DFT results

[r2SCAN on HSE06 geometries] rutile SnO2 (P42/mnm), Fe on Sn's site, charge -1, spin 5/2, about D2h symmetry, nucleus: Sn with 6 O at 2.04 to 2.09 Å, 3.16 Å from the atom with the most spin, mean of 2 alike (remark: the isotropic part lacks core polarization): ¹¹⁹Sn isotropic hyperfine parameter = -15.2 MHz, axial component b of the tin-119 hyperfine tensor (A∥ = A_iso + 2b) = -0.96 MHz